* Mg adatom on free-standing monolayer 2H-MoTe₂: dielectric-dependent range-separated hybrid r2SCAN most positive thermodynamically stable charge 1 e, lowest thermodynamically stable charge state 0.00 e
* cubic ordered In₀.₂₅Al₀.₇₅P in P4̄3m, No. 215, Nb_{Al} center, an ordered alloy: HSE06 hybrid DFT (remark: a charge may not be stable) highest stable defect charge state 2 e, lowest stable defect charge state -1 e
* cubic ordered Mg₀.₁₂₅Zn₀.₈₇₅Se in F4̄3m, No. 216, Zr_{Zn} center, an ordered alloy, on the 4b site with 4 Se neighbours at a mean 2.47 Å: r2SCAN with HSE06 band edges (remark: a further charge may be stable) highest stable defect charge state 2 e, lowest stable defect charge state 0.00 e
* 2H-MoSe₂, vanadium-for-Mo substitution: HSE06 hybrid DFT (remark: this method missed its lab check) highest stable defect charge state 0.00 e, lowest stable defect charge state -1 e
* wurtzite CdS in P6₃mc, No. 186, Er_{Cd} center: r2SCAN+rVV10 with HSE06 band edges (remark: this method missed its lab check) highest stable defect charge state 1 e, lowest stable defect charge state 0.00 e
* monoclinic ordered In₀.₁₂₅Al₀.₈₇₅N in Cm, No. 8, Re_{In} center, an ordered alloy: HSE06 hybrid DFT (remark: a charge may not be stable) highest stable defect charge state 4 e
* macedonite (PbTiO₃), Ir_{Ti} center: HSE06 hybrid DFT (remark: a further charge may be stable) highest stable defect charge state 2 e
* Ge4SeS3 in P-1, P on S's site, an ordered alloy, on the 2i site with 3 Ge neighbours at a mean 2.44 Å: DD-RSH-CAM (remark: this method missed its lab check) highest stable defect charge state 0.00 e, lowest stable defect charge state -1 e
* CuAu-I Ga₀.₅Al₀.₅As, Mnᵢ center, an ordered alloy: HSE06 hybrid DFT (remark: a lower state may be missing; a further charge may be stable; this method missed its lab check) highest stable defect charge state 2 e, lowest stable defect charge state 0.00 e
* cubic ordered Mg₀.₂₅Zn₀.₇₅Se in P4̄3m, No. 215, Li_{Zn} center, an ordered alloy: r2SCAN with HSE06 band edges (remark: a further charge may be stable; this method missed its lab check) highest stable defect charge state 0.00 e, lowest stable defect charge state -1 e
* Al4Sb3As in P-43m, H on Sb's site, an ordered alloy: DD-RSH-CAM (remark: a further charge may be stable) highest stable defect charge state 2 e
* cubic ordered Ga₀.₈₇₅Al₀.₁₂₅As in F4̄3m, No. 216, Znᵢ center, an ordered alloy: HSE06 hybrid DFT (remark: a further charge may be stable; a lower state may be missing; this method missed its lab check) highest stable defect charge state 2 e, lowest stable defect charge state 0.00 e